First-principles data

r2SCAN+rVV10 run on ZrO₂ glass, reaction Zr-O + HBr → Zr-Br + H-O of one molecule with one Zr-O bond, one representative 2.38 Å bond, the attacked zirconium having 6 O neighbours and the leaving O having 4 Zr neighbours at 86°, 92° and 92° from the bond, before exposure to the molecule (remark: a learned potential made the glass) finished: Bader charge on Zr at the site of attack = 2.60 e, net atomic charge of the leaving O from Bader analysis = -1.36 e